| Formula | Symmetry | Case | Functional | Remark | Result | experiment |
|---|---|---|---|---|---|---|
| SnGe₂SiSe₈ | P2 | Cl dopant on a Se site (next to 1 Si and 1 Sn), substituted fraction x = 1/16 | DFT-HSE06 | - | calculated largest energy gap near the Fermi level 0.941 eV; calculated HOMO-LUMO gap 0.941 eV; cell spin magnetic moment 1 μB; maximum atom-resolved spin moment 0.219 μB | - |
| barium orthothiosilicate (Ba₂SiS₄) | P2₁/m | Ga dopant on a Si site, substituted fraction x = 1/4 | DFT-r2SCAN | - | cell parameter a 6.765 Å; b-axis length 6.619 Å; c-axis length 9.004 Å; ⟨d⟩ from the doped site to its 4 NNs 2.269 Å; relative variation of the volume per atom -0.202 % | - |
| BaMgBiH | P4/nmm | - | DFT-PBEsol | - | mh* (harmonic average over directions) 0.222 m0; polycrystalline shear modulus in the Voigt-Reuss-Hill approximation 23.66 GPa; E_VRH 57.39 GPa; elastic tensor component C11 80.17 GPa; elastic tensor component C12 15.30 GPa | - |
| BaIrRhSi2 | I-4m2 | (100) surface, 4.1 Å film | SevenNet-l3i5 (machine-learned potential) | - | specific surface energy 1.1 J/m^2 | - |
| barium metatantalate (BaTa₂O₆) | C2/m | - | SG4 | - | average ε∞ 3.884; n_avg (long-wavelength limit, mean over directions) 1.971 | - |
| Sr₄Hf₂Ti₂O₁₁ | Pm | - | DFT-PBEsol | - | calculated band-gap energy 0.0 eV | - |
| MgLa2GeO6 | R-3 | Pt substituting for Ge, 1 in 4 | DFT-HSE06 | - | cell parameter a 5.545 Å; c-axis length 13.33 Å; ⟨d⟩ from the doped site to its 6 NNs 1.988 Å; relative variation of the volume per atom 1.369 % | - |
| WTi₂VC₄ | R-3m | Fe dopant on a W site, substituted fraction x = 1/4 | r2SCAN-L | - | average DOS within approximately ±0.4 eV of the Fermi level 0.376 states/eV per atom | - |
| SrAu₂ZnSn | I-4m2 | - | DFT-r2SCAN | - | average DOS within approximately ±0.2 eV of the Fermi level 0.464 states/eV per atom | - |
| SrSnS₂F | P4/nmm | neutral Sn vacancy, periodic cell with 40 atoms | DFT-r2SCAN | - | greatest distance moved by any host atom 0.256 Å | - |
| Mn₂Hg₅ | P4/mbm | (100)-oriented surface, t_film = 14.6 Å | DFT-r2SCAN | - | net magnetic moment μ 1.2 μB per atom | - |
| Nb2W2S7Te | P3m1 | neutral Te-on-S antisite (site 1 of 7), 36-atom cell | GFN1-xTB (tight binding) | - | average DOS within approximately ±0.4 eV of the Fermi level 0.622 states/eV per atom | - |
| potassium manganese trichloride (KMnCl₃) | P2₁/m | - | DFT-r2SCAN | not the ground state | enthalpy of formation -1.9 eV atom⁻¹ | KMnCl3 (phase not stated): formation enthalpy -223.4 kcal/mol (298 K, solution calorimetry) |
| Zr₂RuGa₈ | P4/mmm | neutral Ru vacancy, relative to the pure elements, supercell of 44 atoms | DFT-PBEsol | - | energy of formation 1.2 eV | - |
| Cd₄S₃Se | Pmn2₁ | (010)-oriented surface, t_film = 14.4 Å | DFT-HSE06 | - | EA 4.2 eV | - |
| zinc gallium oxide (ZnGa₂O₄) | I4₁/amd | Ag dopant on a Ga site, substituted fraction x = 1/8 | WC | doubtful: the moment doesn't fit the electron count, so bands are partly filled on this k-mesh | cell spin magnetic moment 1.875 μB; maximum atom-resolved spin moment 0.660 μB | - |
| Ga₃AlN₄ | I-42m | neutral Ga vacancy (site 2 of 2), periodic cell with 32 atoms | DFT-r2SCAN | - | average outward displacement of the defect's nearest neighbors 0.327 Å; greatest distance moved by any host atom 0.329 Å | - |
| Fe₁₅Pd | Pm-3m | neutral Fe vacancy (site 1 of 4), in the iron-rich limit, using a cell of 32 atoms | DFT (LDA) | - | energy of formation 1.9 eV | - |
| Sc₂Ge₂Se₅ | Cm | (010)-oriented surface, t_film = 8.2 Å | DFT-r2SCAN | - | EA 3.7 eV | - |
| Au₄CuGa | - | film with its surfaces parallel to the (010) planes, ~11 Å thick ({001} of the parent tetragonal lattice) | HSEsol | - | average DOS within approximately ±0.2 eV of the Fermi level 0.285 states/eV per atom | - |
| L21 ZrFe₂Si | - | neutral Fe-on-Si antisite, periodic cell with 32 atoms | DFT-r2SCAN | doubtful: the moment doesn't fit the electron count, so bands are partly filled on this k-mesh | cell spin magnetic moment 5.158 μB; maximum atom-resolved spin moment 3.275 μB | - |
| Ga₂Al₂BAs₅ | R3m | - | WC | doubtful: the gap is so narrow that the bands may be inverted | me* 0.06 m0 | - |
| Cd2HgZn2S5 | Cm | - | SevenNet-0 (machine-learned potential) | - | polycrystalline shear modulus in the Voigt-Reuss-Hill approximation 18.79 GPa; E_VRH 50.75 GPa; Poisson's ratio (Hill) 0.350; polycrystalline P-wave velocity 4.043 km s⁻¹; polycrystalline transverse sound velocity 1.941 km s⁻¹; Debye temperature derived from elastic moduli 225.7 K | - |
| Mn₄AuC₂As | P-6m2 | Re dopant on a Mn site (site 1 of 2), substituted fraction x = 1/16 | DFT-r2SCAN | - | cell parameter a 3.010 Å; c-axis length 12.25 Å; ⟨d⟩ from the doped site to its 3 NNs 2.035 Å; relative variation of the volume per atom 1.687 % | - |